We ran r²SCAN + T-matrix and Boltzmann transport on a platinum-on-silicon substitution (Pt$_\text{Si}$) in 3C-SiC (space group F$\bar{4}$3m) (q = +2, without phonon-carrier scattering) (remark: this method missed its lab check on dopants that give free carriers; the defect's scattering is probably a little low; rough, as it's largely extrapolated to long waves) and found that its phonon heat conductivity for 1 × 10²¹ defects per cubic centimeter at room temperature is 45.0 W/m-K.